Calculated properties

the gas-phase protolysis GaF3 + CH3SH → Ga(CH3S)F2 + HF / ωB97X-D3(BJ) / Ga-F distance (reacting bond in the first reactant) 1.73 Å / Ga-F Mayer bond order (reacting bond in the first reactant) 1.06 / Hirshfeld charge on the Ga in the first reactant 0.83 e / H-S distance (reacting bond in the second reactant) 1.34 Å / H-S Mayer bond order (reacting bond in the second reactant) 0.98
complex between the products GaBrF2 and HF of the gas-phase GaF3 + HBr protolysis, multiplicity: singlet / ωB97X-D3(BJ) / Ga-F distance (bond that the reaction breaks) 2.16 Å / Ga-F Mayer bond order (bond that the reaction breaks) 0.29 / H-Br distance (bond that the reaction breaks) 3.90 Å / H-Br Mayer bond order (bond that the reaction breaks) 0.00 / Ga-Br distance (bond that the reaction forms) 2.24 Å / Ga-Br Mayer bond order (bond that the reaction forms) 1.18
product adduct in the gas-phase ligand-exchange reaction of GaF3 with GeH4 to give GaHF2 and GeH3F, multiplicity: singlet / ωB97X-D3(BJ) / Ga-F distance (bond that the reaction breaks) 2.04 Å / Ga-F Mayer bond order (bond that the reaction breaks) 0.33 / Ge-H distance (bond that the reaction breaks) 4.46 Å / Ge-H Mayer bond order (bond that the reaction breaks) 0.00 / Ga-H distance (bond that the reaction forms) 1.54 Å / Ga-H Mayer bond order (bond that the reaction forms) 0.97